Simulation summary

| compound | symmetry | case | experimental value | functional | remark | result |
|---|---|---|---|---|---|---|
| Hf₂V₂C₃ | C2/m | - | - | r²SCAN | - | shear elastic modulus 152 GPa; tensile modulus 370 GPa |
| Nb3N2 | R-3c | - | - | Boltzmann equation in r²SCAN+rVV10 | without scattering by electrons; metallic, and in good metals electrons carry most of the heat; the lattice part leaves out scattering by electrons, so may be too high | electronic part of the thermal conductivity (WF law, r2SCAN, 300 K) 16.00 W m-1 K-1; max/min LTC anisotropy at 300 K (DFT-r2SCAN + BTE) 1.00; worst-direction phonon thermal conductivity k_ph at 300 K (Boltzmann transport, r2SCAN) 61.32 W m-1 K-1; isotropically averaged lattice contribution to the thermal conductivity at 300 K (vdW-corrected r2SCAN) 61.4 W m-1 K-1 |
| ScAsS | Pnma | (1 0 0) slab | - | r²SCAN | - | γ_surf 0.60 J/m^2 |
| Mn₆FeCo₅ | Immm | (0 1 1) slab | - | r²SCAN | - | γ_surf 2.46 J/m^2 |
| CuPS | Pnma | - | - | Boltzmann equation in r²SCAN+rVV10 | - | r2SCAN BTE coherent share of κ_lat at 300 K 1.43 %; average phonon linewidth-to-frequency ratio at 300 K from the Boltzmann transport equation with r2SCAN 1.68 % |
| Th₂SeI₂ | R3̄m | - | - | r²SCAN+D4 | - | E_f -1.44 eV/atom |
| MoCr₇ | R3̄m | - | - | r²SCAN | - | bulk modulus B_0 118 GPa |
| zinc germanate | R3̄ | gap: own, wavelength: 589, thickness: 500 | refractive index = 1.769 (at 589 nm, middle principal value) | an independent-particle absorption spectrum (r²SCAN, shifted to HSE06's gap) | - | computed optical absorption edge minus bandgap 0.07 eV; n at 589 nm 1.77; optical birefringence at 589 nm 0.024 |